| compound | symmetry | method | cobalt site moment [μ_B] |
|---|---|---|---|
| Co4BaSb12 | Im-3, #204 | r2SCAN meta-GGA | 0.63 |